r²SCAN on HSE06 geometries gives B on Ga's site next to Mn on Ga's site in wurtzite GaN (P63mc) (charge +1, spin 3/2, about C1 symmetry, nucleus: Mn with 4 N at 1.87 to 1.94 Å, part of the defect and with the most spin) (remark: not checked against measurements) an e²Qq/h (⁵⁵Mn) of -71.6 MHz.